- Nb2VMo5 in I4/mmm: r2SCAN+D3(BJ)-ATM E_form -0.09 eV/atom